DFT results

Calculations on the (110) surface of Cr3Be3C (Fd-3m) with r²SCAN yield a surface energy of 2.77 J/m2.